- indium gallium zinc oxide (InGaZnO4) (P2/m), substitutional platinum impurity at the gallium site, with its cations ordered, net spin 1 μB at charge 0 and 0 μB at charge -1: DD-r²SCAN (remark: such barriers missed their lab check, and real ones can be far lower) classical capture barrier from the configuration-coordinate curves (electron capture at charge 0) 0.00 eV, Marcus capture barrier (electron capture at charge 0) 0.00 eV, Marcus capture barrier (hole capture at charge -1) 0.56 eV
- isolated Ru⁰–Te⁰ atom pair, lowest electronic state found: scalar-relativistic r²SCAN energy of the next electron configuration found above the lowest (1.1 Å apart) 0.11 eV, energy of the next electron configuration found above the lowest (1.2 Å apart) 0.88 eV, energy of the next electron configuration found above the lowest (1.3 Å apart) 0.17 eV, energy of the next electron configuration found above the lowest (1.5 Å apart) 0.51 eV, energy of the next electron configuration found above the lowest (1.6 Å apart) 0.42 eV, energy of the next electron configuration found above the lowest (1.8 Å apart) 0.03 eV
- CHC(CF3)O + O → CC(CF3)O + OH reaction with all species adsorbed on Ir(111): r²SCAN+rVV10//rev-vdW-DF2 (remark: the same calculation in rev-vdW-DF2 missed its lab check) activation barrier from the separately adsorbed reactants 1.54 eV
- reaction NH3* → NH2* + H* on Ru(0001) precovered with 1.3 dmbd per nm², 1.59 nm² cell, dmbd: 2,3-dimethylbutadiene: rev-vdW-DF2 N-H distance in the transition state (breaking bond) 1.56 Å, magnitude of the transition state's imaginary frequency (rigid slab) 1134 cm-1, net Bader charge on the adsorbate in the transition state -0.29 e, zero-point correction to the forward barrier -0.26 eV
- bare Ge(001)-2×1 surface, reaction Sn (second layer) + Ge (top layer) → Sn (top layer) + Ge (second layer) (direct exchange between the top two layers; the two bonded atoms swap places directly, with no adatom or vacancy to help), 2.56 nm² cell: r²SCAN+rVV10 (remark: not checked against measurements; a bare dimer is flat rather than buckled in some state) reaction energy -0.22 eV, reaction energy (to the product, at the best site found) -0.29 eV
- Nb adatom on the Al-terminated D0_22-Al3Nb(001) surface, ideal cut, lowest-energy termination: r2SCAN (remark: not checked against measurements; its lowest form is Nb on Al's site plus Al adatom; uses lower magnetic states in which it wasn't relaxed; this ideal face wouldn't be stable in equilibrium) effective formation energy (against the bulk, stoichiometric crystal at 300 °C) 0.97 eV
- CCCHCHCHCHCO(ads) on Cu(111): rev-vdW-DF2 net Bader charge on the adsorbate -0.90 e, work function change on adsorption (one adsorbate per 0.9 nm²) -0.81 eV, highest harmonic wavenumber of the adsorbate 3072 cm-1
- α-cristobalite SiO2(101) surface with 4.9 single silanols/nm², etch step (*O)2(*S)SiF + HCl(g) → (*O)2SiClF + *SH (HCl breaking the Si-S back bond; S in place of one of the site's O neighbours), 1.63 nm² cell: transition-state theory on HSE06-D3(BJ)//r²SCAN+rVV10 (remark: r2SCAN+rVV10 missed its lab check on barriers) log10 of the rate of crossing the barrier in s⁻¹ (from the gas at 1 Torr, per free site, 25 °C) -14.8, log10 of the rate of crossing the barrier in s⁻¹ (from the gas at 1 Torr, per free site, 250 °C) -7.3, log10 of the rate of crossing the barrier in s⁻¹ (from the gas at 1 Torr, per free site, 600 °C) -3.2, log10 of the rate constant of crossing the barrier in s⁻¹ (from the adsorbed state, 25 °C) -10.6, log10 of the rate constant of crossing the barrier in s⁻¹ (from the adsorbed state, 250 °C) -1.0, log10 of the rate constant of crossing the barrier in s⁻¹ (from the adsorbed state, 600 °C) 4.0
- amorphous In-Ga-Zn oxide (In:Ga:Zn = 4:1:1), O atom (neighbours Ga at 1.85 Å (which has 5 O), In at 2.03 Å (4 O), In at 2.14 Å (6 O)), defect-free, quenched sample 2, 1 eV broadening, energy scale calibrated to ZnO's measured peak: r²SCAN with half a core hole (remark: not checked against measurements; a learned potential made the glass) peak cross-section of the O K-edge absorption (1st of 3 peaks) 1.05 Mb, peak cross-section of the O K-edge absorption (2nd of 3 peaks) 0.89 Mb, peak cross-section of the O K-edge absorption (3rd of 3 peaks) 0.80 Mb
- CHC(a) → CH(a) + C(a), TaSi2(10-12), Si termination: r²SCAN+rVV10//rev-vdW-DF2 (remark: the same calculation in rev-vdW-DF2 missed its lab check) activation barrier from the adsorbed reactant 1.21 eV
- a bilayer of α-In2Se3-type Ga2S3 (fourfold side down) in AbBcA AbBcA stacking, sites lettered from the bottom, anions in capitals: optB86b-vdW (remark: not checked against measurements; sensitive to the choice of valence shells) energy relative to AbBcA BcCaB stacking 74.02 meV per unit cell, interlayer spacing between the facing atomic planes 3.737 Å
- atomic O adsorbed on bare C54-TiSi2(001), coverage 0.64 per nm²: rev-vdW-DF2 (remark: not checked against measurements; the thin slab distorts; the surface is metastable, as it has a lower form) adsorption energy (negative if bound) -7.12 eV, adsorption energy (against half a free O2 molecule) -4.03 eV
- the gas-phase dissociative electron attachment e⁻ + C6H5F → Ph⁻ + F, parent molecule: fluorobenzene: PBE0-D3(BJ)//ωB97X-D3(BJ) (remark: not checked against measurements) thermochemical threshold energy at 0 K 4.45 eV
- interstitial O near the a-Al2O3/a-InGa3Zn2O8 interface, 2.9 Å into the amorphous Al2O3 from interface 2, bonded to 2 O at charge +2, bonded to 3 Al at charge -2: HISS (remark: one site in one model; the same calculation in HSE06 missed its lab check) transition level above valence band of amorphous InGa3Zn2O8 (+1/0) 2.20 eV
- native oxide of molybdenum, modeled as amorphous MoO3 with 4.1 OH per nm², reaction Ru(tmm)(CO)3 → Ru(tmm)(CO)2* + CO (Ru(tmm)(CO)3 = tricarbonyl(trimethylenemethane)ruthenium) at a full inhibitor layer of acetic acid (bound by AcOH + OH* → C2H3O2* + H2O; 4.1 per nm²), 1.46 nm² cell: r²SCAN+rVV10 (remark: not checked against measurements; from a constrained structure, not a true saddle; one patch of a glass that a learned potential made; the reference layer relaxed to a lower form) transition-state energy (relative to the separated reactants) 1.20 eV, shift of the transition-state energy by the inhibitor (inhibited less uninhibited surface, each at its best site) 0.05 eV
- Mo(110) (clean surface), C atom (in C5H15N2Si; bonded to 3 H and N; C-N 1.45 Å; one of 2 alike) of reacted SiMe2(NMe2)2 (split into C5H15N2Si (on Mo) and CH3 (on Mo)), coverage 0.89 per nm²: PBEsol ΔSCF on r²SCAN+rVV10 geometries (remark: not checked against measurements; other products may be lower) core-level C 1s binding-energy shift (relative to C bonded to 3 H and N in gaseous SiMe2(NMe2)2, after adding the adsorbate-free surface's work function) -0.90 eV
- (2×1)-reconstructed silicon (100) surface with one bromine atom bonded to each dimer atom, one impact of a neutral 50 eV Ar atom, incident along the normal, aimed at a point 0.1 Å from the highest atom, which is Br, on a line that passes 0.10 Å from Br 2.1 Å above the top and 0.70 Å from Si at the top, slab at 0 K, depths below the host's highest atom, negative above it: r²SCAN molecular dynamics (remark: one trajectory, not a mean) gain in potential energy (at 0.8 fs) -0.01 eV, gain in potential energy (at 5 fs) 0.03 eV, gain in potential energy (at 9.2 fs) 0.69 eV, gain in potential energy (at 13.5 fs) 5.64 eV, gain in potential energy (at 19.5 fs) 34.94 eV, gain in potential energy (at 33.1 fs) 6.73 eV
- ordered Hf0.5Zr0.5O2 (P21), substitutional silicon impurity at the hafnium site, an ordered alloy: DD-RSH-CAM (remark: this charge state isn't settled) distance from the Si atom to its nearest neighbour, O (charge -1) 1.65 Å, displacement of the Si atom from the lattice site (charge -1) 0.66 Å, distance from the Si atom to its nearest neighbour, O (charge -2) 1.73 Å, displacement of the Si atom from the lattice site (charge -2) 0.55 Å
- amorphous Al2O3 surface bearing 7.2 OH groups per nm², reaction O-H* + MoCl5 → O-MoCl4* + HCl at a full inhibitor layer of pyrrole (bound by pyrrole + OH* → C4H4N* + H2O; 2.7 per nm²), less one molecule per cell,, 1.11 nm² cell, gas at 10 Pa: transition-state theory on rev-vdW-DF2//r²SCAN+rVV10 (remark: not checked against measurements; an unconfirmed saddle; one patch of a glass that a learned potential made; the separated products may be too high; the slab has a lower form; with estimated vibrations) log10 of the net rate per site in s⁻¹, ignoring competing reactions (250 °C) 4.0, log10 of the net rate per site in s⁻¹, ignoring competing reactions (400 °C) 3.7, log10 of the net rate per site in s⁻¹, ignoring competing reactions (550 °C) 3.0
- monoclinic (P21/c) ZrO2 with Lu on 3.12% of the cation sites and Ta on 3.12% of the cation sites, stress-free, one quasi-random Zr30LuTaO64 cell: HSE06 on r²SCAN+rVV10 geometries (remark: not checked against measurements) energy relative to the polar Pca21 phase -60.0 meV per formula unit
- near-interfacial nitrogen vacancy in the SiO2/GaN(1-100) system, 0.6 Å into the GaN from interface 2, at a site bonded to 3 Ga + 1 Si: TASK (remark: one site in one model; the defect moves or rebonds away from this site; the same calculation in HSE06 missed its lab check) effective correlation energy U (charge 0) 0.01 eV
- ferromagnetic Co(0001) slab with one Mg-for-Co substitution 1.9 Å below the surface: BEEF-vdW on rescaled rev-vdW-DF2 geometries (remark: the same calculation in rev-vdW-DF2 missed its lab check on pure metals) substitution energy (Mg taken from solid Mg, Co returned to ferromagnetic solid Co) 0.78 eV, segregation energy (from the like site 4.0 Å deep, negative if this site is favored) 0.05 eV
- pristine RuAl (110) facet, Cl atom (bonded to Si, and to Ru of the surface; one of 2 alike) of intact adsorbed SiHCl3, coverage 1.00 per nm²: r²SCAN on r²SCAN+rVV10 geometries (remark: at best metastable, as a reacted form is lower) Bader charge of Cl (ground state) -0.74 e, Bader charge of Cl (with the core hole, counting its charge) -0.15 e, adsorbate's gain of Bader electrons with the core hole (which overstates the charge transfer) 0.48
- amorphous indium gallium zinc oxide with an atomic ratio of In:Ga:Zn = 5:1:3, O atom (neighbours Ga at 1.86 Å (which has 4 O), Zn at 1.99 Å (4 O), In at 2.20 Å (6 O), In at 2.22 Å (5 O); 3.96 Å from the defect) at an O vacancy holding one H (charge +1; as H on metal; the missing O was bonded to 3 In and 1 Zn; nearest metals In at 2.0 Å, In at 2.2 Å, Zn at 2.2 Å, In at 2.7 Å and In at 3.5 Å): LAK ΔSCF on r²SCAN geometries (remark: not checked against measurements; a learned potential made the glass; without the cell's charged background, about 0.2 eV higher per unit of positive charge) core-level O 1s binding-energy shift (relative to its element's mean in the defect-free film) 0.57 eV
- InAl7N8 (Cm), La on In's site, an ordered alloy: r2SCAN Bader charge of the La atom (defect charge 0) 1.78 e
- amorphous In-Ga oxide (In:Ga = 1:1), O atom (bonded to 3 In and 1 Ga at 1.96 to 2.21 Å), defect-free, quenched sample 3: r2SCAN (remark: such values missed their lab check; a learned potential made the glass) quadrupole coupling C_Q of ¹⁷O 2.98 MHz, field-gradient asymmetry η 0.70
- reaction ReI4(g) + e⁻ → ReI3⁺(g) + I(g) + 2e⁻: r²SCAN-D4//ωB97X-D3(BJ) (remark: not checked against measurements) thermochemical threshold energy at 0 K 9.78 eV
- gaseous Mo(NMe2), name: (dimethylamido)molybdenum: ωB97M-V without VV10//ωB97X-D3(BJ) dipole moment 0.94 D
- prereaction complex for the addition MoO2I2(g) + N2H4(g) → MoO(NH2NH)(OH)I2(g), singlet: ωB97X-D3(BJ) entropy at 298 K and 1 bar relative to the separated reactants -167.8 J/(mol K), total Hirshfeld charge on the first reactant's atoms -0.27 e
- 4H-SiC(0001), with one H on each top Si atom, after replacing 12.2 H per nm² by F, reaction H(surface) + 1/2 F2(g) → F(surface) + 1/2 H2(g), 0.98 nm² cell: rev-vdW-DF2//r²SCAN+rVV10 (remark: r2SCAN+rVV10 missed its lab check on metals; a rebuilt layer, which a real surface needn't reach; on the hexagonally stacked one of this polytype's two terraces) mean reaction energy (from zero up to this coverage) -3.95 eV
- Si dangling bond back-bonded to three O atoms near the SiO2/Si(110) interface, 4.3 Å into the amorphous SiO2 from interface 2: HSE06 (remark: one site in one model; one charge is only metastable; this method missed its lab check) vertical level above valence band of Si (charge -1 to 0) 0.66 eV, relaxation energy after the vertical transition (charge -1 to 0) 1.35 eV, mass-weighted displacement ΔQ between the charge states (0/-1) 2.3 amu^½ Å
- β-trisilicon tetranitride, silicon monovacancy, charge 0, spin 1, about Cs symmetry, nucleus: N with 3 Si at 1.74 Å, 2.79 Å from the atom with the most spin, mean of 2 alike: HSE06 net p spin on the atom (in its PAW sphere) 0.021 electrons